NbVO4 [C2221] | r²SCAN+U | avg. spin mag. moment per V (own + induced) 2 Bohr magnetons
tetragonal Ba<sub>2</sub>Ag<sub>2</sub>CoO<sub>2</sub>Se<sub>2</sub> [I4/mmm] | r2SCAN | avg. spin mag. moment per Co (own + induced) 2.9 Bohr magnetons
Y2Co3Ge [P63/mmc] | r2SCAN | avg. spin mag. moment per Co (own + induced) 1.18 Bohr magnetons
monoclinic Ba<sub>2</sub>LaCo<sub>2</sub>TaO<sub>8</sub> [P2/m] | r2SCAN | avg. spin mag. moment per Co (own + induced) 2.84 Bohr magnetons